First-principles data

Crystal; Space group; System; Functional; Remark; Result
InGaSeTe; P63mc; Pb substituting for In, 1 in 8; PBEsol+D3(BJ); doubtful: the moment doesn't fit the electron count, so bands are partly filled on this k-mesh; "cell spin magnetic moment 0.558 μ_B; max. atomic spin moment m_s 0.067 μ_B"
Ga₃NPAs (1 0 0); Imm2; d_slab = 7.4 Å; MS2; -; ionization potential (IP) 4.88 eV
In₈Sr (1 0 0); I4/mmm; d_slab = 19.6 Å; r²SCAN+D4; doubtful: it includes the strain energy of another functional's geometry; surface formation energy 0.43 J/m^2
NaP; -; (001) slab, ~10 Å thick, outermost Na replaced by Li; PBEsol; -; "average nearest-neighbor distance ⟨d_NN⟩ 2.512 angstrom; z_max − z_min of the atomic positions 8.057 angstrom; substituent–host NN distance in the slab 2.443 angstrom"